Simulation summary

formula & symmetry & case & functional & remark & result \\
\hline
Sn2P2Se6 & No. 14 & I_{Se}, 4e site at (0.1, 0.19, 0.94), most favorable growth conditions for the defect & r2SCAN+rVV10 with HSE06 band edges & - & formation energy with Fermi level at valence band top (charge +1) 0.72 eV; formation energy with Fermi level at valence band top (charge -1) 2.88 eV \\
PbAgNd & No. 186 & (0001) facet, outermost layer half a layer of Nd, subsurface Ag & DFT-r2SCAN & - & work function 2.29 eV \\
CoSrKH6 & No. 216 & La_{Sr}, in equilibrium with the competing phases the host would decompose into & r2SCAN with HSE06 band edges & further charges may be stable & formation energy with Fermi level in mid gap -0.88 eV \\
Y5Ge4 & Cmce & (110) surface, ending in half a plane of Y over Y and Ge & DFT-r2SCAN & - & tensile surface stress averaged over directions 1.6 N/m \\